Crystal & Space group & Method & Formation energy [eV/atom] \\
\hline
Ag$_{2}$PdAl intermetallic & P4/nmm, no. 129 & DFT-r2SCAN & -0.3 \\
Na2NiBr4 & Pbam & DFT-r2SCAN & -1.3 \\
chromium nickel carbide (CrNiC) & Pmm2, no. 25 & DFT-r2SCAN & 0.1 \\
SnScSbS$_{5}$ & P2$_{1}$/m, no. 11 & r2SCAN+rVV10 & -0.9 \\
Mn$_{2}$BaSbP & I4mm, no. 107 & DFT-r2SCAN & -0.9 \\
cesium copper titanium telluride (Cs$_{2}$Cu$_{2}$TiTe$_{4}$) & C222, no. 21 & DFT-r2SCAN & -0.9 \\
gallium niobium tungsten sulfide (GaNbWS$_{5}$) & Pm, no. 6 & r2SCAN+rVV10 & -0.9 \\
rubidium manganese chloride (Rb$_{2}$MnCl$_{4}$) & I4/mmm, no. 139 & r2SCAN+U+rVV10 & -2.0 \\
AlCO$_{4}$ & Pm, no. 6 & r2SCAN+rVV10 & -2.0 \\
gallium hafnium oxide (Ga$_{2}$HfO$_{5}$) & P2/m, no. 10 & DFT-r2SCAN & -2.7 \\
magnesium molybdenum selenide (MgMo$_{2}$Se$_{7}$) & P2$_{1}$/c, no. 14 & r2SCAN+rVV10 & -0.7 \\
MnVO3 & P-1 & r2SCAN+U & -2.3 \\